Calculated properties

Compound, Space group, Theory, Plasma frequency [eV], Rms Fermi velocity [×10⁵ m/s], Resistivity times mean free path [×10⁻¹⁶ Ω m²], Lowest plasma frequency [eV], Highest plasma frequency [eV], Resistivity times mean free path along best axis [×10⁻¹⁶ Ω m²]
AgMg3Zn, Cmcm, r²SCAN, 7.38, 11.3, 10.6, 7.07, 7.55, 10.1
AlGa2La3, P4/mmm, r²SCAN, 3.47, 5.88, 28.8, 3.08, 3.65, 26.3
As4Ba2Cu3, Ibam, r²SCAN, 2.67, 4.57, 33.3, 2.22, 3.00, 28.4
B4IrY, I4/mmm, r²SCAN, 2.16, 3.69, 41.6, 2.14, 2.17, 40.6
AlTaZr, Imma, r²SCAN, 3.64, 3.18, 12.8, 3.54, 3.77, 12.1
NSb2Sc4, I4/mmm, r²SCAN, 3.07, 3.08, 17.6, 2.52, 3.31, 15.4
AgLa2Pd4Sb3, P-4m2, r²SCAN, 3.50, 5.62, 23.5, 2.08, 4.03, 17.9
AlB2Co2, P4/mbm, r²SCAN, 3.06, 3.11, 17.3, 2.57, 3.87, 11.9
ordered Ba1.5Ca0.5LaTe3, C2/m, r²SCAN+rVV10, 2.99, 5.78, 32.5, 2.84, 3.06, 30.9
La2Pd4As3Te, P-4m2, r²SCAN, 3.84, 5.02, 18.0, 3.14, 4.15, 15.7
Fe3Co4Zn, P4/mmm, r²SCAN, 5.83, 4.52, 11.8, 5.77, 5.95, 11.3
HfPt2Sr, P4/mmm, r²SCAN, 4.88, 6.35, 14.1, 3.95, 5.29, 13.2
Ge4Pd2Sr3, C2/m, r²SCAN, 3.63, 5.89, 24.2, 1.14, 4.91, 13.4
Ag4Pd5Zn, P4/mmm, r²SCAN, 6.64, 9.01, 10.7, 6.39, 6.77, 9.70
AgCu3, Cmmm, r²SCAN, 8.33, 11.0, 8.02, 8.19, 8.41, 7.51
Bi3HfLa, Pbcm, r²SCAN+rVV10, 3.72, 6.55, 26.6, 1.00, 4.83, 17.3
TiNi2Ir, P4/mmm, r²SCAN, 3.83, 3.71, 14.4, 3.57, 4.31, 11.2
MoRu3Ti4, P4/mmm, r²SCAN, 4.93, 4.94, 11.1, 3.93, 5.37, 9.09
MgPdZr, P-62m, r²SCAN, 3.06, 2.92, 16.5, 2.49, 3.97, 10.9
Au2Ge2La, P4/nmm, r²SCAN, 4.28, 6.92, 20.3, 3.36, 4.67, 17.0
CoNiSi, Pnma, r²SCAN, 3.25, 3.11, 16.1, 2.88, 3.43, 13.8
Ti4ZnGeN2, P-6m2, r²SCAN, 3.51, 3.52, 15.0, 1.74, 4.12, 11.2
Al2CoTi6, P-62m, r²SCAN, 1.74, 1.33, 23.5, 1.68, 1.84, 21.6
AlGe2Sc2, Immm, r²SCAN, 4.50, 5.45, 14.2, 3.24, 5.71, 9.93
GaHZr, Pnma, r²SCAN, 2.97, 5.62, 33.4, 2.52, 3.30, 29.8
BiCLa2Y, P4/mmm, r²SCAN+rVV10, 4.20, 5.28, 15.0, 4.11, 4.37, 13.2
Y6SbP2Te3, C2/m, r²SCAN+rVV10, 2.51, 4.81, 40.0, 2.06, 3.03, 26.9
Ga2IrPd, P4/mmm, r²SCAN, 6.24, 8.90, 11.9, 5.50, 7.49, 9.17
Pd3Pt4V, C2/m, r²SCAN, 3.36, 2.80, 13.6, 3.08, 3.50, 12.6
La2RhAg, R3m, r²SCAN, 2.50, 3.86, 32.4, 2.30, 2.60, 30.9
SrBi2Sb, P4/mmm, r²SCAN+rVV10, 6.75, 10.9, 12.3, 6.59, 7.07, 11.2
CuSe8Ta4, P63/mmc, r²SCAN, 2.03, 3.02, 36.8, 0.85, 2.41, 26.3